Calculated properties

tetragonal Al2CuIr2MnZr2 (space group P-4m2) / GGA-PBEsol / DOS within ~0.2 eV of EF: 0.455 states/eV per atom
monoclinic AsNb3P3Ta (space group Cm) / DFT-LDA (remark: doubtful: it includes the strain energy of another functional's geometry) / formation energy: -1.00 eV atom⁻¹
cubic Co4NiTa (space group F-43m) / GGA-PBEsol (remark: doubtful) / net magnetization: 0.64 μB per atom
rhombohedral HgMg4S2Te3 (space group R3m) / HSE06 hybrid DFT / calculated E_gap: 1.16 eV
tetragonal Cl4HLi5 (space group I4/mmm) / PBE0 / calculated E_gap: 6.57 eV
monoclinic O6RbRh3 (space group C2/m), fixed RbCo3O6 cell / HSE06 hybrid DFT / net magnetization: 0.20 μB per atom
cubic AuLaO3 (space group Pm-3m) / RPA@r2SCAN / formation energy: -1.40 eV atom⁻¹
cubic CmPt2 (space group Fd-3m), [111] axis strained uniaxially by +1% / GGA-PBEsol / DOS within ~0.2 eV of EF: 0.504 states/eV per atom / maximum local spin moment: 6.693 Bohr magnetons / strain energy: 1.440 meV/atom / longitudinal stress in uniaxial tension (+) or compression (−): 2.448 GPa
monoclinic CaCd2S3 (space group C2/m) / HSE12 / calculated direct band gap: 3.061 eV / hole effective mass mh* harmonically averaged over directions: 0.483 m_0 / Voigt–Reuss–Hill shear modulus: 34.61 GPa / Hill-averaged Young's modulus: 89.83 GPa / Poisson's ratio (Voigt–Reuss–Hill average): 0.298 / longitudinal sound speed in the polycrystalline material: 5.041 km/s
triclinic C10H12Cl2CuN4O2 (space group P-1) / HSE06+D3(BJ) / net magnetization: 0.03 μB per atom
Sc2HfPd (space group P4/mmm) / HSE06 hybrid DFT / calculated E_gap: 0.00 eV
trigonal NbTa5 (space group P-3m1), [0001] axis strained uniaxially by +0.75% / r2SCAN meta-GGA / mean transverse strain ε_trans: -0.256 %
tetragonal HgK2SiTe4 (space group I-42m), +1.5% strain along [001], no Poisson relaxation / r2SCAN meta-GGA (remark: doubtful) / hole effective mass mh* harmonically averaged over directions: 0.799 m_0
MgO3Si post-perovskite (space group Cmcm) / TPSS (remark: doubtful) / hole effective mass mh* harmonically averaged over directions: 1.086 m_0
triclinic Cs2Cu2Te4Zr (space group P1) / GGA-PBEsol (remark: doubtful: the gap is so narrow that the bands may be inverted) / effective mass of electrons: 1.53 m_0
delafossite YCuO2 (space group R-3m), +1% biaxial strain in the (0001) plane / HSE06 hybrid DFT / mean atomic volume: 15.5 Å3/atom